DFT results

crystal, case, method, remark, result
homoepitaxial Ni adatom layer on Ni(111), 0.85 nm² of surface per periodic cell, rev-vdW-DF2, -, "eΦ at an adsorbate coverage of 1.2 per nm² 4.88 eV; mean net charge per adsorbate from Bader analysis, coverage 1.2 per nm² 0.08 e; eΦ at an adsorbate coverage of 18.9 per nm² 5.32 eV; mean net charge per adsorbate from Bader analysis, coverage 18.9 per nm² -0.02 e"
(CH₃)₃CNH₂* → (CH₃)₃CNH* + H* on Mo(321), -, r2SCAN+rVV10//rev-vdW-DF2, the same calculation in rev-vdW-DF2 missed its lab check, Ea from the adsorbed reactant 0.71 eV; TS energy vs. gas-phase reactant -1.05 eV
amorphous phase of In-Ga-Zn-O with 2:1:3 cation stoichiometry, "Zn atom (bonded to 5 O; to 4 O without the defect; 3.77 Å from the defect) at an O vacancy (charge 0; the missing O was bonded to 2 In and 2 Zn; nearest metals Zn at 1.6 Å, In at 1.7 Å, In at 2.4 Å, Zn at 2.4 Å and Zn at 3.7 Å)", HSE06 on r2SCAN geometries, such values missed their lab check; a learned potential made the glass, ⁶⁷Zn C_Q -17.7 MHz
SnCl₃(OCH₂CF₃)⁻(g) → SnCl₂(OCH₂CF₃)(g) + Cl⁻(g), -, ωB97M-V//ωB97X-D3(BJ), not checked against measurements, 0 K dissociation energy 2.48 eV